Relaxed structures from a DFT study of the aqueous cleavage of the Si-O bond of Si(NH2)3-OSiH3 (a cluster model of silicon oxynitride) by two HF; 3 further explicit waters, its parts already together

They can include metastable forms and fragments. Learned potentials proposed many of the starting structures.

The reactants' complex (2 F, 17 H, 3 N, 4 O and 2 Si atoms, singlet), relaxed in B3LYP-D4 in a continuum of water:
28
pbc="F F F"
N 0.027 1.563 -2.216
Si -0.039 0.196 -1.21
N 1.314 0.498 -0.023
N -1.542 0.103 -0.463
O 0.371 -1.241 -1.831
Si 0.203 -2.866 -2.051
F -0.994 1.301 3.075
F 0.495 2.436 1.743
O -0.926 -1.384 2.801
O -0.585 3.808 -0.351
O 1.514 -1.768 1.627
H 0.928 1.869 -2.586
H -0.692 1.667 -2.933
H 2.211 0.721 -0.473
H 1.088 1.283 0.633
H -2.013 0.929 -0.103
H -1.875 -0.75 -0.02
H 1.043 -3.576 -1.057
H 0.651 -3.197 -3.422
H -1.218 -3.249 -1.87
H -0.986 -0.405 2.886
H -0.299 1.838 2.453
H 0.619 -1.711 2.048
H -1.648 -1.627 2.202
H -0.222 3.394 0.462
H -0.416 3.131 -1.04
H 1.519 -2.61 1.147
H 1.474 -0.354 0.572

The products' complex (2 F, 17 H, 3 N, 4 O and 2 Si atoms, singlet), relaxed in B3LYP-D4 in a continuum of water:
28
pbc="F F F"
N -1.098 2.864 -2.363
Si -0.959 1.073 -1.592
N -0.796 -0.76 -1.002
N -2.613 1.098 -1.188
O -0.501 -0.905 1.987
Si -0.369 -2.378 2.718
F 1.598 0.233 1.1
F -0.485 0.565 -3.088
O 0.278 1.63 -0.662
O 2.06 -1.549 -0.807
O 3.462 0.125 2.969
H -0.198 3.167 -2.749
H -1.367 3.571 -1.67
H -1.434 -1.383 -1.505
H 0.16 -1.127 -1.146
H -3.219 1.904 -1.308
H -3.09 0.336 -0.716
H 0.274 -3.374 1.82
H 0.428 -2.296 3.97
H -1.746 -2.823 3.037
H -0.985 -0.877 0.006
H 2.01 -0.881 -0.078
H 0.757 1.069 0.003
H 2.648 -1.156 -1.468
H 2.774 0.161 2.259
H -1.779 2.922 -3.127
H 0.346 -0.443 1.702
H 3.844 -0.762 2.896

An intermediate (2 F, 17 H, 3 N, 4 O and 2 Si atoms, singlet), relaxed in B3LYP-D4 in a continuum of water:
28
pbc="F F F"
N 0.805 0.834 -0.326
Si 0.74 -0.819 0.696
N -1.136 -0.979 0.33
N 0.243 0.243 2.259
O 1.108 -1.685 -0.732
Si 2.475 -2.258 -1.412
F 2.366 -0.566 1.119
F 0.639 -2.193 1.677
O -0.995 0.678 -2.658
O -1.239 2.493 1.258
O -2.462 1.25 -0.613
H 0.297 0.755 -1.226
H 1.779 1.047 -0.558
H -1.265 -1.688 -0.397
H -1.647 -1.323 1.148
H -1.833 2.059 0.542
H 1.081 0.607 2.722
H 3.214 -3.174 -0.503
H 2.1 -3.015 -2.633
H 3.395 -1.159 -1.809
H -1.656 -0.114 -0.006
H -1.804 3.092 1.765
H -0.365 1.061 2.055
H -0.241 -0.33 2.957
H 0.429 1.667 0.141
H -0.945 1.441 -3.251
H -1.662 0.939 -1.933
H -3.422 1.136 -0.612

An intermediate (2 F, 17 H, 3 N, 4 O and 2 Si atoms, singlet), relaxed in B3LYP-D4 in a continuum of water:
28
pbc="F F F"
N -1.59 -0.939 1.859
Si -0.447 0.202 0.745
N -0.972 -0.596 -0.782
N 0.664 1.504 -0.191
O 0.907 -0.881 0.915
Si 1.976 -1.091 2.14
F -0.005 1.002 2.206
F -1.761 1.323 0.617
O 0.279 -0.034 -3.128
O -2.362 2.377 -1.883
O 2.252 -1.379 -1.557
H -1.412 -1.934 1.694
H -1.458 -0.775 2.862
H -1.969 -0.494 -0.975
H -1.857 1.778 -2.453
H 0.461 0.916 -3.187
H 0.136 2.044 -0.883
H 2.836 0.101 2.353
H 2.853 -2.231 1.767
H 1.296 -1.424 3.419
H -0.227 -0.157 -2.257
H 1.771 -1.269 -0.71
H 1.431 1.052 -0.696
H 1.087 2.177 0.454
H 1.68 -0.917 -2.206
H -2.22 2.021 -0.983
H -2.583 -0.782 1.663
H -0.766 -1.595 -0.802

An intermediate (2 F, 17 H, 3 N, 4 O and 2 Si atoms, singlet), relaxed in B3LYP-D4 in a continuum of water:
28
pbc="F F F"
N -1.322 1.104 0.759
Si 0.05 -0.252 1.156
N -0.132 0.132 2.886
N -0.921 -1.45 0.359
O 1.104 0.671 0.258
Si 2.69 0.56 -0.163
F 1.24 -1.428 1.528
F -2.001 -1.142 3.895
O 0.312 -1.941 -2.142
O -1.826 1.35 -2.093
O 0.527 0.534 -3.238
H -1.023 2.036 1.059
H -1.51 1.18 -0.26
H -1.202 -0.6 3.455
H -0.343 1.108 3.109
H -1.996 2.272 -2.338
H -1.904 -1.273 0.163
H 3.563 0.592 1.038
H 2.969 -0.68 -0.928
H 3.004 1.733 -1.012
H 0.508 -0.396 -2.893
H 0.481 0.449 -4.202
H -0.803 -2.413 0.673
H -0.128 -1.752 -1.268
H -0.981 1.114 -2.552
H 1.182 -2.298 -1.907
H -2.221 0.925 1.218
H 0.684 -0.135 3.441

An intermediate (2 F, 17 H, 3 N, 4 O and 2 Si atoms, singlet), relaxed in B3LYP-D4 in a continuum of water:
28
pbc="F F F"
N 0.798 0.944 -1.825
Si 0.77 1.04 0.105
N 0.775 0.898 2.025
N 1.622 2.507 0.123
O -0.867 0.908 0.12
Si -2.394 1.227 -0.362
F -1.039 -2.647 0.044
F 1.577 -0.4 0.087
O -0.861 -1.464 2.343
O 1.476 -3.345 -0.021
O -0.887 -1.36 -2.199
H 1.743 0.864 -2.214
H 0.267 0.098 -2.115
H 0.249 0.039 2.283
H 0.305 1.685 2.482
H 1.894 -2.471 -0.005
H 1.882 3.001 0.971
H -2.955 2.318 0.474
H -2.416 1.655 -1.784
H -3.22 0.01 -0.196
H 1.711 0.826 2.437
H 0.505 -3.127 0.004
H -0.958 -1.863 -1.336
H 1.89 3.019 -0.714
H 0.358 1.749 -2.283
H -0.6 -2.157 2.967
H -0.938 -1.926 1.457
H -0.685 -2.029 -2.868
